{"formula": "A15 V₃Au", "xc": "DFT (r2SCAN)", "density of states within about 0.4 eV of the Fermi level [states/eV per atom]": 1.336}
{"formula": "PtAu7", "sg": "Fm-3m", "case": "neutral Pt vacancy, 32-atom cell", "xc": "hybrid DFT (HSE06)", "density of states within about 0.4 eV of the Fermi level [states/eV per atom]": 0.237}
{"formula": "Co₇Pd₄Ni₅", "sg": "Pmm2, orthorhombic", "case": "Ir_{Co} defect (site 5 of 7), x_Ir = 7.14%", "xc": "DFT (PBEsol)", "density of states within about 0.4 eV of the Fermi level [states/eV per atom]": 1.180, "spin polarisation near the Fermi level [%]": -63.39, "net spin moment of the cell [μB]": 33.09, "largest spin moment on one atom [μB]": 1.869}
{"formula": "ZrTiAu6", "sg": "C2/m", "xc": "OFR2", "density of states within about 0.4 eV of the Fermi level [states/eV per atom]": 0.619}
{"formula": "Ta4AlGe", "sg": "I422", "case": "neutral Ta vacancy, 24-atom cell", "xc": "vdW-DF2", "density of states within about 0.4 eV of the Fermi level [states/eV per atom]": 0.593}
{"formula": "Au₃Ag₂In", "sg": "Pmmn, orthorhombic", "case": "In_{Ag}⁰ defect, simulation box of 24 atoms", "xc": "rMS-RPBEl", "density of states within about 0.4 eV of the Fermi level [states/eV per atom]": 0.292}
{"formula": "TaW3S2Se6", "sg": "P3m1", "case": "neutral Se vacancy (site 2 of 6), 36-atom cell", "xc": "r2SCAN+D3(BJ)", "remark": "doubtful: the average over energy may be far from the value at the Fermi level itself, and can even change the other way", "density of states within about 0.4 eV of the Fermi level [states/eV per atom]": 0.211}
{"formula": "BaMg₅Ga₂", "sg": "Immm, orthorhombic", "xc": "SCAN", "density of states within about 0.4 eV of the Fermi level [states/eV per atom]": 0.387}
{"formula": "MgRuFeP2", "sg": "I-4m2", "case": "Pt substituting for Ru, 1 in 5", "xc": "DFT (PBEsol)", "density of states within about 0.4 eV of the Fermi level [states/eV per atom]": 0.448}
{"formula": "Cu11Ga3", "sg": "Pm", "case": "Cd substituting for Ga (site 1 of 2), 1 in 6", "xc": "DFT (LDA)", "density of states within about 0.4 eV of the Fermi level [states/eV per atom]": 0.292}
{"formula": "TaPd2", "sg": "Immm", "xc": "OFR2", "density of states within about 0.4 eV of the Fermi level [states/eV per atom]": 0.586}
{"formula": "V₃Co₅", "sg": "Cmmm, orthorhombic", "xc": "BEEF-vdW", "density of states within about 0.4 eV of the Fermi level [states/eV per atom]": 1.144, "spin polarisation near the Fermi level [%]": 2.82, "largest spin moment on one atom [μB]": 0.295}
{"formula": "Ca2AuCu3Ge4", "sg": "P-4m2", "case": "neutral Au-on-Ge antisite (site 1 of 3), 30-atom cell", "xc": "hybrid DFT (HSE06)", "density of states within about 0.4 eV of the Fermi level [states/eV per atom]": 0.321}
{"formula": "ScV₄Al₈", "sg": "I4/mmm, tetragonal", "case": "v_{V}⁰ defect, simulation box of 26 atoms", "xc": "hybrid DFT (HSE06)", "density of states within about 0.4 eV of the Fermi level [states/eV per atom]": 0.472}
{"formula": "LaYAuSi₃", "sg": "Fmmm, orthorhombic", "case": "V_{Y}⁰ defect, simulation box of 24 atoms", "xc": "vdW-DF", "density of states within about 0.4 eV of the Fermi level [states/eV per atom]": 0.382}
{"formula": "TaMoS₃Se", "sg": "P-3m1, trigonal", "case": "V_{S}⁰ defect (site 1 of 3), simulation box of 36 atoms", "xc": "r2SCAN+SOC", "density of states within about 0.4 eV of the Fermi level [states/eV per atom]": 0.393}
{"formula": "NiAl", "sg": "P-3m1, trigonal", "case": "Ga_{Al} defect (next to 9 Al and 3 Ni), 1-in-27 replacement", "xc": "TM", "density of states within about 0.4 eV of the Fermi level [states/eV per atom]": 0.937}
{"formula": "Zr6CoIn2", "sg": "P-62m", "case": "Sc substituting for Zr (13-fold site), 1 in 18", "xc": "DFT (r2SCAN)", "density of states within about 0.4 eV of the Fermi level [states/eV per atom]": 1.045}
{"formula": "V2Cr3", "sg": "I4/mmm", "case": "Ta substituting for V, 1 in 10", "xc": "HISS", "density of states within about 0.4 eV of the Fermi level [states/eV per atom]": 0.528}
{"formula": "BaGe₂", "sg": "Cmmm, orthorhombic", "xc": "DFT (PBEsol)", "density of states within about 0.4 eV of the Fermi level [states/eV per atom]": 0.486}
{"formula": "HfZrSe₂Te₂", "sg": "P3m1, trigonal", "case": "Nb_{Zr} defect (site 1 of 2), 1-in-6 replacement", "xc": "vdW-DF3-opt2", "density of states within about 0.4 eV of the Fermi level [states/eV per atom]": 0.345}
{"formula": "Hf2TiPt9", "sg": "P4/mmm", "case": "neutral N interstitial, 24-atom cell", "xc": "r2SCAN+rVV10", "density of states within about 0.4 eV of the Fermi level [states/eV per atom]": 0.360}
{"formula": "La₈SnBi₃Te₄", "sg": "R-3m, rhombohedral", "case": "V_{Te}⁰ defect (site 2 of 2), simulation box of 32 atoms", "xc": "DFT (r2SCAN)", "density of states within about 0.4 eV of the Fermi level [states/eV per atom]": 0.487}
{"formula": "PdRh₂Se₄", "sg": "I4₁/amd, tetragonal", "case": "V_{Pd}⁰ defect, simulation box of 28 atoms", "xc": "hybrid DFT (HSE06)", "density of states within about 0.4 eV of the Fermi level [states/eV per atom]": 0.405}
{"formula": "V2Pd9Al", "sg": "P4/mmm", "xc": "BEEF-vdW", "density of states within about 0.4 eV of the Fermi level [states/eV per atom]": 0.830, "spin polarisation near the Fermi level [%]": 52.93, "largest spin moment on one atom [μB]": 1.044}
{"formula": "Zr4NbAu3", "sg": "P4/mmm", "xc": "vdW-DF2", "density of states within about 0.4 eV of the Fermi level [states/eV per atom]": 1.111}
{"formula": "Au₂Ga₂Sb", "sg": "P6₃/mmc, hexagonal", "case": "V_{Sb}⁰ defect, simulation box of 30 atoms", "xc": "HISS", "density of states within about 0.4 eV of the Fermi level [states/eV per atom]": 0.298}
{"formula": "Ru4IrRhCo8", "sg": "Pm", "xc": "DFT (r2SCAN)", "density of states within about 0.4 eV of the Fermi level [states/eV per atom]": 1.036, "spin polarisation near the Fermi level [%]": -28.97, "largest spin moment on one atom [μB]": 1.968}
{"formula": "Pt3Pd3Ge2Si", "sg": "P-6", "case": "Ga substituting for Si, 16.7% Ga", "xc": "DFT (PBEsol)", "density of states within about 0.4 eV of the Fermi level [states/eV per atom]": 0.225}
{"formula": "HfMoFe₄", "sg": "F-43m, cubic", "xc": "DFT (r2SCAN)", "density of states within about 0.4 eV of the Fermi level [states/eV per atom]": 0.764, "spin polarisation near the Fermi level [%]": 40.67, "largest spin moment on one atom [μB]": 2.588}
{"formula": "orthorhombic SrCuO₂", "case": "Mo_{Cu} defect, 1-in-8 replacement", "xc": "hybrid DFT (HSE06)", "density of states within about 0.4 eV of the Fermi level [states/eV per atom]": 0.046, "largest spin moment on one atom [μB]": 0.677}
{"formula": "Pt₇Ag", "sg": "Fm-3m, cubic", "case": "Pt_{Ag}⁰ defect, simulation box of 32 atoms", "xc": "TM", "density of states within about 0.4 eV of the Fermi level [states/eV per atom]": 1.314}